tetragonal (P42/nmc) HfO2 with Ba on 3.12% of the cation sites and compensating vacancies on 1.56% of the O sites (clamped to the polar phase's (001) plane at +1% biaxial strain, in its own lowest orientation, one quasi-random Hf31BaO63 cell) was studied in DFT (PBEsol) (remark: not checked against measurements; the tetragonal cell is distorted, and is tetragonal only on average), where its ε∞ (mean) equals 5.09.

O-deficient, N-doped tetragonal Hf₀.₅Zr₀.₅O₂ (P42/nmc) with 9.38% N on anion sites and 4.69% compensating vacancies on O sites (σ = 0, single SQS configuration, Hf₁₆Zr₁₆O₅₅N₆) was studied in DFT-LDA (remark: not checked against measurements), where its ε∞ (mean) equals 5.72.

Within r2SCAN meta-GGA, a Zn atom (bonded to 4 O; 3.08 Å from the defect) at interstitial H (charge +1; as a hydroxyl; nearest metals Ga at 2.4 Å, Zn at 2.5 Å, Zn at 2.6 Å, Ga at 2.8 Å and Zn at 3.1 Å) in a-GaZnO (Ga:Zn = 1:2) (remark: such values missed their lab check; a learned potential made the glass) is found to have a nuclear quadrupole coupling constant C_Q of ⁶⁷Zn of -18.2 MHz and an asymmetry ηQ of the quadrupole coupling tensor of 0.78.

the first transition state in the aqueous oxidation of the Si-Si bond of Si(OH)3-SiH3 (a cluster model of silicon) by H2O2 (6 further explicit waters, etchant at 1 mol/L, multistep oxidation; at this point: Si-O forms and H transfer) was studied in B3LYP-D4/C-PCM, where its distance between the central Si and the leaving Si equals 2.359 Å, its magnitude of the unstable-mode frequency equals 171 cm⁻¹, its length of the forming Si–O bond equals 2.065 Å and its angle between the forming bond and the leaving-group bond equals 80 °.

Within LAK on r2SCAN geometries, an O atom (bonded to 3 In and 1 Zn at 2.00 to 2.49 Å) in amorphous indium gallium zinc oxide with an atomic ratio of In:Ga:Zn = 10:1:1 (quenched structure 1, no defects) (remark: such values missed their lab check; a learned potential made the glass) is found to have a C_Q(¹⁷O) of 1.62 MHz.

Molybdenum diffusing by the vacancy mechanism in hexagonal Zr (zirconium) (space group P6₃/mmc) (substitutional on the Zr site, paired with V_Zr) was studied in PBEsol on r2SCAN geometries (remark: not checked against measurements), where its solute–vacancy binding energy (positive = attractive) equals 0.20 eV.

Within r2SCAN meta-GGA, an aluminum substitutional on zirconium paired with a hydrogen interstitial in monoclinic ordered Hf₀.₅Zr₀.₅O₂ (space group Pc) (polar orthorhombic phase, alternating Hf/Zr (001) layers, charge state -2) (remark: such values missed their lab check, which had only other elements) is found to have a Zr 3d EB(defective) − EB(pristine) in the initial-state picture for an atom 2.5 Å from the defect centre of -0.11 eV, a Zr 3d EB(defective) − EB(pristine) in the initial-state picture for an atom 2.8 Å from the defect centre of -0.43 eV, a Zr 3d EB(defective) − EB(pristine) in the initial-state picture for an atom 3.8 Å from the defect centre of -0.16 eV and a Zr 3d EB(defective) − EB(pristine) in the initial-state picture for an atom 6.2 Å from the defect centre of -0.42 eV.

Within transition-state theory on ωB97M-V, the gas-phase reaction Zr(nPr)4 → ZrH(nPr)3 + propene (remark: not checked against measurements; the saddle lies below the separated products) is found to have a common logarithm of the unimolecular rate coefficient in the high-pressure limit (s⁻¹), 200 °C of 1.6, a common logarithm of the unimolecular rate coefficient in the high-pressure limit (s⁻¹), 300 °C of 3.5 and a common logarithm of the unimolecular rate coefficient in the high-pressure limit (s⁻¹), 400 °C of 4.9.

Within DD-PBE0, F on O's site in amorphous Ga2O3 (at an O site originally bonded to Ga at 1.83 Å, Ga at 1.90 Å, Ga at 1.93 Å, Fermi level at the conduction band minimum, against ½F2 and ½O2) (remark: a learned potential made the glass; not checked against measurements; one site in one model; includes a lasting rearrangement of the glass) is found to have a defect formation energy E^f[X^q] for q = -1 of 0.09 eV.

A Si atom (in Cl5Si2; bonded to 2 Cl and Si, and to O of the surface) of the adsorbed product of the step O-H* + Si2Cl6 → O-Si(SiCl3)Cl2* + HCl (SiCl3 = trichlorosilyl) on OH-terminated amorphous SiO₂ (4.1 OH nm⁻²) (coverage = 0.69/nm2) was studied in PBEsol ΔSCF on r2SCAN+rVV10 geometries (remark: not checked against measurements; one small patch, and a learned potential made the glass; the surface is metastable, as it has a lower form; the product may have lower forms), where its Si 2p3/2 XPS chemical shift referenced to the Si atom bonded to Si and 3 Cl in the free Si₂Cl₆ molecule equals -0.66 eV.

CH₂CCH₂ on Mo/N-terminated β-Mo₂N(001) was studied in rev-vdW-DF2 (remark: this method missed its lab check), where its adsorbate binding energy (negative = attractive) equals -2.99 eV and its E_f (vs. CH₄(g), H₂(g)) equals 1.71 eV.

A Sn atom (in C6H18N3Sn; bonded to 3 N, and to Si of the surface) of the adsorbed product of the step Si-H* + Sn(NMe2)4 → Si-Sn(NMe2)3* + HNMe2 on Si(100)-(2×1), with one H on each dimer atom (coverage 0.85 per nm²) was studied in r2SCAN+rVV10 (remark: the product may have lower forms), where its min. Sn-N bond distance equals 2.03 Å, its maximum Sn–N bond length equals 2.05 Å, its bond length between adsorbate Sn and surface Si equals 2.59 Å and its Δz above the uppermost heavy atom of the adsorbate-free surface equals 2.5 Å.

Within r2SCAN + SOC + Boltzmann transport with a constant mean free path, cubic IrSc₂ (space group Fd3̄m) (geometry optimized at the r²SCAN level) (remark: the same calculation in r2SCAN missed its lab check) is found to have an apparent carrier concentration from the magnitude of the mean Hall coefficient at 295 K of 1.29 ×10²² cm⁻³ and a Hall mobility μH at 295 K per nanometer of mean free path of 1.28 cm² V⁻¹ s⁻¹.

Within DFT-LDA, ZrO₂:Si (Pca2₁, Si on 6.25% of cation sites) (ε_biax = -1%, (111) film, one Zr₃₀Si₂O₆₄ SQS, monodomain, axes: 1 long, 3 along P (P = 0 in fluorite)) (remark: not checked against measurements) is found to have an e33 of -2.52 C/m², an e31 of -1.13 C/m², an e32 of -2.19 C/m², an e15 of -0.18 C/m² and an e24 of 1.20 C/m².

Within rev-vdW-DF2 with HSE06 band edges, a magnesium substitutional on arsenic in monoclinic diarsenic tritelluride (Wyckoff position 4i, 6-fold coordinated by Te at 2.88 Å on average, Δμi = 0 for all elements (elemental references)) (remark: not checked against measurements) is found to have a defect formation energy with EF halfway between the VBM and CBM of -1.42 eV and a stable charge state q at midgap EF of -1 e.

Within harmonic transition-state theory on rev-vdW-DF2, the elementary step WO(OH)* + * → WO* + OH* on tetragonal WSi₂(112) with Si termination (remark: this method missed its lab check on barriers) is found to have a lg(k_fwd/s⁻¹) at 200 °C of 7.8, a lg(k_fwd/s⁻¹) at 300 °C of 8.6, a lg(k_fwd/s⁻¹) at 400 °C of 9.2 and a log10(k_rev/s⁻¹) at 300 °C, per site at unit coverages of 6.4.

Within optB88-vdW//rev-vdW-DF2, cyclo[C(C(C)(CH₃))CHCHC(C)CHCH]* + O* → cyclo[C(C(C)(CH₃))CHCC(C)CHCH]* + OH* on Ru(101̄1) (remark: the same calculation in rev-vdW-DF2 missed its lab check) is found to have an activation energy relative to the separately adsorbed reactants of 1.63 eV.

Within transition-state theory on optB88-vdW//r2SCAN+rVV10, the reaction Hf(NEtMe)4 → C12H31HfN4* + H* (by C-H scission; Hf(NEtMe)4 = tetrakis(ethylmethylamido)hafnium) at a full inhibitor layer of aniline (bound by aniline → C6H6N* + ½ H2; 2.0 per nm²) on bare W(110) (1.48 nm² cell, gas at 10 Pa) (remark: not checked against measurements; an unconfirmed saddle; with estimated vibrations) is found to have an Arrhenius Ea of the reaction from the adsorbed state at 250 °C of 0.37 eV, a base-10 logarithm of the unimolecular rate constant from the adsorbed state in s⁻¹ at 250 °C of 5.8, a log10 kr (reverse reaction, kr in s⁻¹) at 250 °C of 7.1 and a log10 of the reactive sticking coefficient at 250 °C of -3.2.

An O atom (bonded to 2 Ga and 1 Zn; 3.19 Å from the defect) at an O vacancy (charge 0; the missing O was bonded to 2 In and 2 Zn; nearest metals Zn at 1.7 Å, In at 2.0 Å, Zn at 2.3 Å, In at 2.5 Å and In at 3.2 Å) in amorphous indium gallium zinc oxide with an atomic ratio of In:Ga:Zn = 3:1:2 was studied in HSE06 on r2SCAN geometries (remark: such values missed their lab check; a learned potential made the glass; it may ionize in a larger cell), where its C_Q(¹⁷O) equals 5.55 MHz.

Within r2SCAN-D4//ωB97X-D3(BJ), the gas-phase DEA pathway from Ni(CO)₃(PF₃) to the fragment anion PF₃⁻ and its neutral counterpart Ni(CO)₃ (remark: not checked against measurements) is found to have a thermochemical reaction threshold ΔE(0 K) of 1.50 eV.

The reaction N-H* + Ru(EtCp)2 → N-Ru(EtCp)* + EtCpH (Ru(EtCp)2 = bis(ethylcyclopentadienyl)ruthenium) at a full inhibitor layer of hexafluoroacetylacetone (enol) (bound by Hhfac + NH2* → C5HO2F6* + NH3; 1.7 per nm²), less one molecule per cell, on amorphous Si₃N₄ with 4.3×10¹⁴ cm⁻² NH₂ and 4.3×10¹⁴ cm⁻² NH (1.16 nm² of surface per supercell) was studied in optB88-vdW//r2SCAN+rVV10 (remark: not checked against measurements; its edge-sharing tetrahedra may be unusually reactive; one patch of a glass that a learned potential made; the slab has a lower form), where its transition-state energy relative to the separated reactants equals 1.03 eV, its transition-state energy relative to the adsorbed state equals 2.52 eV, its inhibitor-induced shift in transition-state energy (inhibited minus uninhibited surface, each at its best site) equals -0.27 eV, its reaction energy to the adsorbed products, relative to the separated reactants equals 0.12 eV and its reaction energy from the separated reactants to the separated products equals 1.60 eV.

Within ωB97X-D3(BJ), gaseous C6F5⁻ (singlet, anion of: pentafluorophenyl radical) is found to have a ZPE of 1.273 eV.

Within ωB97M-V/SMD//B3LYP-D4, the first transition state in the aqueous cleavage of the B-O bond of B(OH)2-OSi(OH)3 (a cluster model of borosilicate glass) by HF (3 further explicit waters, etchant at 1 mol/L, associative path; at this point: B-F forms and H transfer) is found to have a Wiberg bond index (WBI) for the B-O bond to the departing group of 0.89, a charge of the central B in Knizia's intrinsic atomic orbital scheme of 0.95 e, a partial charge on the leaving oxygen from intrinsic atomic orbital analysis of -0.88 e and a Wiberg bond index of the forming B–F bond of 0.27.

Within r2SCAN+rVV10//rev-vdW-DF2, the surface reaction N(CH₃)₂_ads → CH₃NCH₂_ads + H_ads on IrAl(110), Al/Ir termination (remark: the same calculation in rev-vdW-DF2 missed its lab check) is found to have a forward barrier Ea,fwd, referenced to the adsorbed reactant of 0.30 eV.

Within transition-state theory with Eckart tunneling on PW6B95-D3(BJ)//ωB97X-D3(BJ), the vapor-phase conversion of Ir(CH₂CHCH₂)(CO)₃ into Ir(CH₂CHCH₂)(SiH₃)₂(CO)₃ via Si₂H₆ oxidative addition (remark: the same calculation in ωB97M-V missed its lab check on rates; part of the path wasn't followed, so the barrier may be higher; may be far slower at low pressure) is found to have a log10 of the high-pressure-limit rate constant (cm³ molecule⁻¹ s⁻¹) at 100 °C of -22.8, a log10 of the high-pressure-limit rate constant (cm³ molecule⁻¹ s⁻¹) at 200 °C of -21.0, a log10 of the high-pressure-limit rate constant (cm³ molecule⁻¹ s⁻¹) at 300 °C of -19.9 and a log10 of the high-pressure-limit rate constant (cm³ molecule⁻¹ s⁻¹) at 400 °C of -19.0.

Within HSE06 on r2SCAN+rVV10 geometries, t-phase ZrO₂ (space group P42/nmc) with 6.25 cation% Ti (epitaxially strained to the (001) plane of the polar phase at +1% biaxial strain, in its own lowest-energy orientation, single Zr₃₀Ti₂O₆₄ SQS) (remark: the same calculation in r2SCAN+rVV10 missed its lab check; the tetragonal cell is distorted, and is tetragonal only on average) is found to have a relative energy with respect to the ferroelectric Pca2_1 film of 16.4 meV per formula unit.

Within r2SCAN+rVV10, dual cation-doped m-ZrO₂ (P21/c) with Y on 12.5% and Ti on 6.25% of cation sites and charge-compensating vacancies on 3.12% of O sites (σ = 0, single SQS configuration, Zr₂₆Y₄Ti₂O₆₂) is found to have a β angle of 99.1 ° and a volume per cation of 35.32 Å^3.

Within r2SCAN+rVV10, one NH3 molecule in hydrogenated amorphous silicon carbonitride (SiCN:H) with 21% H (modelled as Si46N32C26H28) (at one cell's lowest site, centred 2.33 Å from the nearest atom of the undisturbed glass, closest contact N to H 2.18 Å) (remark: not checked against measurements; the glass is a bond-switching model; for the intact gas, which may also react with the glass) is found to have a binding energy of the dissolved species in the host (free gas as zero, negative if bound) of -0.73 eV and a zero-point energy correction to the solution energy of 0.05 eV.

Within r2SCAN meta-GGA, a nickel substitutional on aluminum in sapphire (aluminum(III) oxide) (charge +1, atom: Ni with 6 O at 1.88 to 1.90 Å, part of the defect) is found to have a ground-state q_Bader(Ni) of 1.46 e.

Within PBE0-D3(BJ)//ωB97X-D3(BJ), the dissociative attachment of a free electron to MoH₂F (gas phase, products MoH₂⁻ and F) (remark: not checked against measurements) is found to have a thermochemical reaction threshold ΔE(0 K) of 4.07 eV.

the reaction HF* → F* + H* on Rh(111) precovered with 13.9 F per nm² (1.01 nm² cell) was studied in harmonic transition-state theory on r2SCAN+rVV10//rev-vdW-DF2 (remark: the same calculation in rev-vdW-DF2 missed its lab check on clean surfaces' barriers; an adsorbed state may be short-lived; the slab's lower magnetic state isn't used), where its lg(k_fwd/s⁻¹) at 200 °C equals -9.1, its lg(k_fwd/s⁻¹) at 300 °C equals -5.4 and its lg(k_fwd/s⁻¹) at 400 °C equals -2.8.

subsurface fluorine occupying an interstitial position in Al-terminated theta-CuAl₂(001) (adsorbate density 9.6 F nm⁻² (7/cell), lowest-energy subsurface position of the weakest-bound atom for depths down to 2.15 Å, remaining adsorbates on the surface) was studied in rev-vdW-DF2 (remark: the layer reconstructs the surface, and other reconstructions may be lower; a whole plane shifted sideways, so it may depend on the slab's size; metastable, as a structure with a displaced host atom lies lower), where its smallest of the three fluorine vibration frequencies in the rigid-lattice approximation equals 176 cm⁻¹, its F local vibrational mode (LVM) frequency, middle of three, host frozen equals 185 cm⁻¹ and its highest of the three vibrational frequencies of F (host atoms fixed) equals 468 cm⁻¹.